Simulation summary

We ran r2SCAN+D3(BJ)-ATM on the (10-11) surface of Ti7Sn4 intermetallic (R-3m) (4.8 Å thick film) and found that its surface energy per unit area is 1.78 J/m^2.
When a neutral Cs vacancy in Cs2TaOCl5 (I4mm) (36-atom cell, from the pure elements) is calculated with WC (remark: doubtful: it includes the strain energy of another functional's geometry), the formation energy E_f is 5.80 eV.
We ran r2SCAN meta-GGA on the (10-10) surface of Sc2RhGa3 intermetallic (P63/mmc) (13.6 Å thick film) and found that its electronic density of states near the Fermi level (within about 0.2 eV) is 0.500 states/eV per atom.
When the (100) surface of europium iron oxide (EuFeO3) (Pnma) (5.3 Å thick film) is calculated with PET-OMat-S (machine-learned potential) (remark: not the ground state), the surface energy per unit area is 0.84 J/m^2.